Calculated properties

[r2SCAN+U] Li₄CrO₄ (Cmcm): μ_Cr = 1.54 μ_B
[r2SCAN+U] Cu₂Cr₂O₇ (Fdd2): μ_Cu = 0.56 μ_B, μ_Cr = -0.69 μ_B
[r2SCAN+rVV10] CaFeP (P4/nmm): μ_Fe = 2.87 μ_B, μ_P = 0.06 μ_B
[r²SCAN] La2ScIn2 (Immm): μ_La = 0.19 μ_B, μ_Sc = 0.26 μ_B
[r²SCAN] Ni₃VTe₂S₂ (Cmm2): μ_V = 0.21 μ_B, μ_Te = 0.04 μ_B, μ_S = 0.04 μ_B
[r2SCAN+rVV10] C₂₆H₃₂N₄NiO₄P₂S₄ (P1̄): μ_Ni = 1.49 μ_B
[r2SCAN+U] K₂MgPuCl₆ (P2₁/c): μ_Pu = 5.50 μ_B
[r²SCAN] YZnF₆ (Fm3̄m): μ_Zn = 0.31 μ_B, μ_F = 0.11 μ_B
[r2SCAN+rVV10] C₃H₄EuN₄O₃ (P2₁/c): μ_Eu = 6.75 μ_B
[r²SCAN] Pu(SeO₃)₂ (P2₁/c): μ_Pu = 3.57 μ_B
[r²SCAN] Fe₅Sn (P3̄m1): μ_Sn = -0.07 μ_B
[r2SCAN+U] CrAmO₃ (Pnma): μ_Am = 5.45 μ_B